{"formula": "calcium iodide (CaI2)", "sg": "R-3m", "case": "neutral missing Ca atom (VCa), 36-atom supercell", "xc": "r2SCAN+D3(BJ)", "net spin moment of the cell [μB]": 2, "largest spin moment on one atom [μB]": 0.258}
{"formula": "La2Ir2Pt2P3 (lanthanum iridium platinum phosphide)", "sg": "I-4m2", "case": "(100)-oriented surface, 6.1-Å-thick slab", "xc": "HSE06", "density of states within about 0.2 eV of the Fermi level [states/eV per atom]": 0.492}
{"formula": "In5Ga2P3Sb4", "sg": "Cm", "case": "Si substituting for In (site 3 of 5), 1 in 15", "xc": "PBEsol", "theoretical gap between filled and empty levels [eV]": 0.000}
{"formula": "SrRhZn", "case": "(100) film, about 9 Å thick (on the ordered crystal's own axes)", "xc": "rMS-RPBEl", "work function [eV]": 2.89}